Computed values

r2SCAN run on δ-Pd₂Al₃, Sb substituting for Pd, site fraction 1/12 finished: electronic DOS in a window of about ±0.4 eV centered on the Fermi energy = 0.199 states/eV per atom
r2SCAN run on ZnIn₅Ga₄ (C2/m), (100) slab, t_film = 8.4 Å (remark: doubtful) finished: electronic DOS in a window of about ±0.2 eV centered on the Fermi energy = 0.463 states/eV per atom